| Compound | Symmetry | Case | Theory | Remark | Pair interaction energy (negative = attractive) [eV] |
|---|---|---|---|---|---|
| RuNi3InSi7 | P1, No. 1 | dopants close together | rev-vdW-DF2 | doubtful: it includes the strain energy of another functional's geometry | -0.311 |
| ordered Cd4.5Zn6.5AlO12 | Cm, No. 8 | dopants close together | DFT (LDA) | doubtful: it includes the strain energy of another functional's geometry | 0.827 |
| ordered Hf4.5Ti0.5N2 | P-1, No. 2 | mid pair | r²SCAN-L | doubtful: it includes the strain energy of another functional's geometry | -0.073 |
| NaGa5S9 | P1, No. 1 | dopants close together | PET-MAD-S 1.6 (machine-learned potential) | - | 0.639 |